Computed values

Hf2 N4 Nb1 Ti1 in I-4m2, no. 119
functional: GGA-PBEsol
remark: without LO-TO splitting
top optical phonon: 577 cm⁻¹

hexagonal InGaO$_{3}$, uniaxial strain ε = +0.8% along [0001]
functional: PET-OMat-S (machine-learned potential)
remark: without LO-TO splitting
top optical phonon: 616 cm⁻¹

C1 Ti1 W1 in I-4m2, no. 119
functional: PET-OMAD-S (machine-learned potential)
remark: without LO-TO splitting
top optical phonon: 786 cm⁻¹

Pd2Si in Fm-3m
functional: r²SCAN
remark: without LO-TO splitting
top optical phonon: 317 cm⁻¹

BAlN2 in P3m1
functional: GGA-PBEsol
remark: without LO-TO splitting
top optical phonon: 1019 cm⁻¹

Cu1 Li2 Sb1 in P6$_{3}$/mmc, no. 194
functional: GGA-PBEsol
remark: without LO-TO splitting
top optical phonon: 393 cm⁻¹

Al5 Ta3 in P4/mmm, no. 123
functional: PET-OMat-S (machine-learned potential)
remark: without LO-TO splitting
top optical phonon: 323 cm⁻¹

C4 Mo1 Ru1 W2 in Pmm2, no. 25
functional: GGA-PBEsol
remark: without LO-TO splitting
top optical phonon: 741 cm⁻¹

rock salt zirconium carbide, pressurized to 3 GPa
functional: PET-OMAD-S (machine-learned potential)
remark: doubtful: the result may have an error that comes from the set-up or the analysis; without LO-TO splitting
top optical phonon: 410 cm⁻¹
experimental value: ZrC (Fm-3m) at ambient pressure: zone-centre TO phonon 434 cm⁻¹ (zone-centre optical mode, TO and LO not distinguished)

Co2 Si2 Zr1 in I4/mmm, no. 139
functional: GGA-PBEsol
remark: without LO-TO splitting
top optical phonon: 514 cm⁻¹

CoAl (cobalt aluminide) in Pm-3m, no. 221, fixed IrAl cell
functional: optB86b-vdW
remark: without LO-TO splitting
top optical phonon: 230 cm⁻¹

CsCl-type IrGa in Pm-3m, no. 221, fixed IrAl cell
functional: PET-OMAD-S (machine-learned potential)
remark: without LO-TO splitting
top optical phonon: 195 cm⁻¹